* rhombohedral cadmium scandium selenide CdScSe2 (R-3m): r2SCAN meta-GGA lowest ω_opt(Γ) (< 0 if imaginary) 59.91 cm^-1
* orthorhombic ruthenium copper oxide RuCuO3 (Pmmm): MACE-MPA-0 (machine-learned potential) lowest ω_opt(Γ) (< 0 if imaginary) 119.7 cm^-1